1. BaSc<sub>2</sub>Pt<sub>2</sub> (space group I4/mmm, no. 139), neutral Sc<sub>Pt</sub> defect, 25 atoms/cell: DFT-PBEsol density of states within about 0.4 eV of the Fermi level 0.937 states/eV per atom
2. Au<sub>2</sub>Ag (space group Pnma, no. 62): DFT-HSE06 density of states within about 0.4 eV of the Fermi level 0.219 states/eV per atom
3. YPt<sub>2</sub>B<sub>2</sub>C (space group I4/mmm, no. 139), neutral V<sub>C</sub> defect, 30 atoms/cell: vdW-DF2 density of states within about 0.4 eV of the Fermi level 0.361 states/eV per atom
4. Zr<sub>2</sub>PdAu (space group P4/mmm, no. 123), Hg<sub>Au</sub> defect, 1 out of 8: r2SCAN+SOC density of states within about 0.4 eV of the Fermi level 0.959 states/eV per atom
5. NbW2MoCo8 (space group P3m1), neutral Mo-on-W antisite (next to 12 Co, 1 Nb and 3 W), 36-atom cell: DFT-PBEsol density of states within about 0.4 eV of the Fermi level 1.497 states/eV per atom
6. Sr<sub>2</sub>RuPt<sub>3</sub>Ge<sub>4</sub> (space group P-4m2, no. 115), neutral Pt<sub>i</sub> defect, 30 atoms/cell: DFT-HSE06 density of states within about 0.4 eV of the Fermi level 0.291 states/eV per atom
7. HfTaCrN<sub>3</sub> (space group C2/m, no. 12): MS1 density of states within about 0.4 eV of the Fermi level 0.374 states/eV per atom, spin polarisation near the Fermi level 5.74 %, largest spin moment on one atom 2.561 μB
8. Hf<sub>3</sub>Pd<sub>12</sub>Ag (space group P4/mmm, no. 123), neutral Ag<sub>Hf</sub> defect (site 1 of 2), 32 atoms/cell: DFT-r2SCAN (remark: doubtful) density of states within about 0.4 eV of the Fermi level 0.713 states/eV per atom
9. BaPdCu5P2 (space group P4/mmm): DFT-PBEsol density of states within about 0.4 eV of the Fermi level 0.369 states/eV per atom
10. Ru2Cl5I (space group Amm2), neutral Xe interstitial, 32-atom cell: DFT-r2SCAN density of states within about 0.4 eV of the Fermi level 0.564 states/eV per atom
11. Mo<sub>3</sub>VS<sub>6</sub>Se<sub>2</sub> (space group Cm, no. 8), neutral Vac<sub>Mo</sub> defect (next to 2 S and 4 Se), 24 atoms/cell: mBEEF (remark: doubtful: the cell, or its vacuum, may be too small for this result) density of states within about 0.4 eV of the Fermi level 0.390 states/eV per atom
12. Sr<sub>2</sub>Mg<sub>4</sub>InGe<sub>3</sub> (space group P-4m2, no. 115), neutral Mg<sub>Ge</sub> defect (4-fold site), 30 atoms/cell: DFT-PBEsol density of states within about 0.4 eV of the Fermi level 0.265 states/eV per atom
13. Ba<sub>2</sub>SrPd<sub>9</sub> (space group C2/m, no. 12), neutral V<sub>Pd</sub> defect (site 1 of 3), 36 atoms/cell: DFT-r2SCAN density of states within about 0.4 eV of the Fermi level 0.658 states/eV per atom
14. HfPt<sub>4</sub>Se<sub>9</sub>Te (space group P3m1, no. 156), neutral Te<sub>Se</sub> defect (site 4 of 9), 45 atoms/cell: r2SCAN+D3(BJ) density of states within about 0.4 eV of the Fermi level 0.216 states/eV per atom
15. CaTi<sub>2</sub>O<sub>4</sub> (space group Cmcm, no. 63), P<sub>O</sub> defect (next to 2 Ca and 3 Ti), 1 out of 24: r2SCAN+rVV10 density of states within about 0.4 eV of the Fermi level 0.413 states/eV per atom
16. TmPtSb (space group F-43m, no. 216): TM density of states within about 0.4 eV of the Fermi level 1.735 states/eV per atom, spin polarisation near the Fermi level -80.61 %, largest spin moment on one atom 1.617 μB
17. CaFeIrP<sub>2</sub> (space group I-4m2, no. 119), neutral V<sub>Ir</sub> defect, 25 atoms/cell: DFT-HSE06 density of states within about 0.4 eV of the Fermi level 0.275 states/eV per atom
18. La<sub>2</sub>ZnAg<sub>7</sub> (space group Amm2, no. 38): DFT-PBEsol density of states within about 0.4 eV of the Fermi level 0.616 states/eV per atom
19. Y<sub>2</sub>PtZn<sub>3</sub> (space group Pmm2, no. 25): DFT-HSE06 density of states within about 0.4 eV of the Fermi level 0.518 states/eV per atom
20. W<sub>2</sub>Mo<sub>5</sub> (space group I4/mmm, no. 139): r2SCAN+SOC density of states within about 0.4 eV of the Fermi level 0.534 states/eV per atom
21. Hf<sub>6</sub>CN<sub>5</sub> (space group Cmmm, no. 65): DFT-r2SCAN density of states within about 0.4 eV of the Fermi level 0.253 states/eV per atom
22. Nb<sub>3</sub>WMo<sub>2</sub> (space group Imma, no. 74): r2SCAN+SOC density of states within about 0.4 eV of the Fermi level 0.671 states/eV per atom
23. Sc<sub>5</sub>Bi<sub>3</sub>S (space group P6<sub>3</sub>/mcm, no. 193), W<sub>Bi</sub> defect, x_W = 16.7%: DFT-PBEsol density of states within about 0.4 eV of the Fermi level 0.643 states/eV per atom
24. MgCuIn<sub>4</sub> (space group I4/mcm, no. 140), Ag<sub>Mg</sub> defect, 1 out of 4: r2SCAN+rVV10 (remark: doubtful) density of states within about 0.4 eV of the Fermi level 0.297 states/eV per atom